When an O atom (neighbours Ga at 1.86 Å (which has 4 O), Zn at 1.94 Å (4 O), Zn at 2.06 Å (4 O), Zn at 2.09 Å (5 O); 2.32 Å from the defect) at an O vacancy (charge +2; the missing O was bonded to 1 In and 3 Zn; nearest metals Zn at 2.1 Å, In at 2.2 Å, Zn at 2.7 Å, Zn at 2.8 Å and Ga at 3.3 Å) in low-density a-InGaZnO4 (ρ = 5.53 g/cm³) (broadened by 1 eV, energy scale aligned to the experimental peak of ZnO) is calculated with LAK with a full core hole on r2SCAN geometries (remark: such values missed their lab check; a learned potential made the glass), the onset of the O K-edge absorption (where the cross-section reaches 0.25 Mb) is 532.34 eV, the centroid of the O K-edge absorption (over 528 to 548 eV) is 538.74 eV, the peak energy of the O K-edge absorption (1st of 2 peaks) is 534.6 eV and the peak energy of the O K-edge absorption (2nd of 2 peaks) is 542.6 eV.